First-principles data

Q: What does MS-PBEl give for a (100)-oriented BaPd₂Al surface (space group No. 59) (6.5 Å thin film)?
A: The work function Φ is 3.07 eV.